Simulation summary

* In-Zn-O in the amorphous phase (In:Zn at. ratio 5:1), Zn atom (bonded to 4 O; 3.54 Å from the defect) at interstitial H (charge +1; as a hydroxyl; nearest metals Zn at 2.6 Å, In at 2.7 Å, Zn at 2.8 Å, In at 2.9 Å and In at 3.2 Å): r²SCAN (remark: not checked against measurements; a learned potential made the glass; without the cell's charged background, about 0.2 eV higher per unit of positive charge; with the core hole its sign may differ) initial-state Zn 1s binding-energy shift (relative to its element's mean in the defect-free film) -0.06 eV, initial-state Zn 1s binding-energy shift (relative to the same atom without the defect) 0.02 eV